First-principles data

β-Si3N4(0001) with 6.0 NH2 and 6.0 NH per nm², C atom (in C2H7NSi; bonded to 3 H and N; one of 2 alike) of the adsorbed product of the step N-SiH(NMe2)2* + H → N-SiH(NMe2)* + HNMe2 (earlier: SiH(NMe2)3 binds at N-H and loses NMe2 as HNMe2), coverage 0.67 per nm²; r²SCAN ΔSCF on r²SCAN+rVV10 geometries (remark: not checked against measurements; the product may have lower forms); C 1s BE shift relative to C coordinated to 3 H and one N in tris(dimethylamino)silane (TDMAS) vapor: -1.06 eV; ΔBE_initial(C 1s) vs. C bonded to 3 H and N in SiH(NMe2)3(g): -0.11 eV; ΔBE_FS(C 1s) vs. C bonded to 3 H and N in gas-phase HSi(NMe2)3: -0.95 eV